Calculated properties

With HSE06 hybrid DFT, we obtain for the point defect Nb_Si in 4H-carborundum (4H polytype, charge -1, spin 1, on the quasi-cubic site of Si, about C3v symmetry) a net spin on all the C atoms of 0.36 electrons, a net spin on all the Nb atoms of 1.29 electrons and a net spin on all the Si atoms of 0.35 electrons.